Calculated properties

potassium sodium yttrium iodide (K2NaYI6) (space group R3) by DFT (r2SCAN) -> volume 44 Å³ per atom
Hf2ZrRh (space group P4/mmm) by DFT (LDA) -> density of states within about 0.2 eV of the Fermi level 0.876 states/eV per atom
ordered InP0.25Sb0.75 (space group R3m) by rSCAN -> calculated band gap 0.0 eV
ordered Mg0.6Hg0.4Te (space group R3m), pressure: 2 GPa by PET-MAD-S 1.6 (machine-learned potential) -> volume 33 Å³ per atom
C2GePTi4 (space group P-6m2) by hybrid DFT (HSE06) -> calculated band gap 0.0 eV
Al3Nb2TaTi3W3 (space group Cmm2) by TM (remark: doubtful: it includes the strain energy of another functional's geometry) -> formation energy -0.2 eV per atom
Ba2AuIn3 (space group Cm), -1.5% biaxial strain in the (001) plane by CHGNet 0.3.0 (machine-learned potential) -> energy relative to the unstrained cell 0.912 meV/atom, mean in-plane stress, positive in tension -0.307 GPa
Ti-Al compound Ti5Al2 (space group C2/m), pressure: 12 GPa by EAM (force field) (remark: doubtful: it relaxed to a cell whose proportions differ from the given one's by over 8%; without LO-TO splitting) -> highest zone-center phonon 439 cm⁻¹